| compound | space group | system | method | total energy per atom referenced to zero strain [meV atom⁻¹] | shear stress component [GPa] |
|---|---|---|---|---|---|
| monoclinic Co2PAs2Cl | P2_1 | applied [001]–[010] shear of +2.4% | SevenNet-0 (machine-learned potential) | 1.289 | 1.142 |